Computed values

With r²SCAN+rVV10, we obtain for the (001) surface of CoGa2 [Cmcm] (6.9 Å film) a work function φ of 4.56 eV.